Computed values

Mg1 Ni1 [P4/mmm, tetragonal] by MS2 → volume 14 Å³/atom
F2 S1 Sr2 [I4/mmm, tetragonal] by r2SCAN+D4 → volume 19 Å³/atom
ordered In0.75Al0.25P [Pmm2, orthorhombic] by HISS → volume 24 Å³/atom
Cl5 F3 Pd2 [Cm, monoclinic], under biaxial strain of -3.6% in the (001) plane by GGA-PBEsol → volume 18 Å³/atom
Cl1 P1 Te1 [P3m1, trigonal] by LDA → volume 23 Å³/atom
stannite Cu2ZnGeS4 [I-42m] by BEEF-vdW → volume 20 Å³/atom
S4 Sn1 Zn3 [I-42m, tetragonal] by PET-OMat-S (machine-learned potential) → volume 23 Å³/atom
CaCdPH [R-3m] by GGA-PBEsol → volume 18 Å³/atom
B2 N1 P1 [P3m1, trigonal], under biaxial strain of +3% in the (10-10) plane by HSE → volume 9 Å³/atom
VNiSi [P63/mmc] by LDA → volume 11 Å³/atom
Al1 Cu1 Ir1 Pd1 [F-43m, cubic] by MACE-MPA-0 (machine-learned potential) → volume 14 Å³/atom
Cl2 I1 Rb1 [P6_3/mmc, hexagonal] by WC → volume 46 Å³/atom